Calculated properties

| Compound | Symmetry | Method | Remark | Result |
|---|---|---|---|---|
| HfMoSi₂C₄ | P3m1 | PET-OMat-S (machine-learned potential) | - | elastic modulus C44 28.15 GPa; Poisson's ratio νH in the Hill approximation 0.347 |
| LaV₂Si₂C | P4/mmm | PET-OMAD-S (machine-learned potential) | - | elastic modulus C44 92.18 GPa; Poisson's ratio νH in the Hill approximation 0.240; polycrystalline longitudinal elastic wave velocity vl 6.789 km/s; polycrystalline transverse sound velocity 3.973 km/s; elastic Debye temperature θD 532.1 K |
| ordered ZnGa₁.₅Al₀.₅O₄ | R3̄m | SevenNet-l3i5 (machine-learned potential) | - | elastic modulus C44 66.72 GPa; Poisson's ratio νH in the Hill approximation 0.308; polycrystalline longitudinal elastic wave velocity vl 7.020 km/s; polycrystalline transverse sound velocity 3.695 km/s; elastic Debye temperature θD 561.1 K |
| MoNiSi₂ | P4/nmm | PET-OMAD-S (machine-learned potential) | - | elastic modulus C44 125.8 GPa; Poisson's ratio νH in the Hill approximation 0.279; polycrystalline longitudinal elastic wave velocity vl 6.986 km/s; polycrystalline transverse sound velocity 3.865 km/s; elastic Debye temperature θD 548.0 K |
| ZnPbP₂ | I4̄2d | PBEsol | - | elastic modulus C44 44.74 GPa; Poisson's ratio νH in the Hill approximation 0.277; polycrystalline longitudinal elastic wave velocity vl 4.299 km/s; polycrystalline transverse sound velocity 2.388 km/s; elastic Debye temperature θD 276.4 K |
| Mg₃Pt₂Au | P4/mmm | PET-OMAD-S (machine-learned potential) | - | elastic modulus C44 70.77 GPa; Poisson's ratio νH in the Hill approximation 0.312; polycrystalline longitudinal elastic wave velocity vl 3.902 km/s; polycrystalline transverse sound velocity 2.038 km/s; elastic Debye temperature θD 269.8 K |
| Mg2CdZnSe4 | I-42m | PBEsol | - | elastic modulus C44 24.43 GPa; Poisson's ratio νH in the Hill approximation 0.350; polycrystalline longitudinal elastic wave velocity vl 4.149 km/s; polycrystalline transverse sound velocity 1.995 km/s; elastic Debye temperature θD 226.6 K; harmonic mean of the directional hole effective masses 0.333 mₑ |
| Hf₄CuC₂S | P6̄m2 | MACE-MPA-0 (machine-learned potential) | doubtful: the cell is unstable against strain in DFT | elastic modulus C44 17.34 GPa; Poisson's ratio νH in the Hill approximation 0.346 |
| NaGaSiO4 | I-4 | MACE-MPA-0 (machine-learned potential) | - | elastic modulus C44 38.12 GPa; Poisson's ratio νH in the Hill approximation 0.267; polycrystalline longitudinal elastic wave velocity vl 5.350 km/s; polycrystalline transverse sound velocity 3.015 km/s; elastic Debye temperature θD 412.2 K |
| Zr₂PtS₃Se₃ | P3m1 | SevenNet-l3i5+D3(BJ) (machine-learned potential) | - | elastic modulus C44 18.21 GPa; Poisson's ratio νH in the Hill approximation 0.288 |
| YPdP | F-43m | LDA | - | elastic modulus C44 45.61 GPa; Poisson's ratio νH in the Hill approximation 0.359; polycrystalline longitudinal elastic wave velocity vl 5.288 km/s; polycrystalline transverse sound velocity 2.483 km/s; elastic Debye temperature θD 310.2 K |
| ScZrRh₂ | P4/mmm | MACE-MPA-0 (machine-learned potential) | - | elastic modulus C44 44.23 GPa; Poisson's ratio νH in the Hill approximation 0.369; polycrystalline longitudinal elastic wave velocity vl 4.891 km/s; polycrystalline transverse sound velocity 2.231 km/s; elastic Debye temperature θD 288.7 K |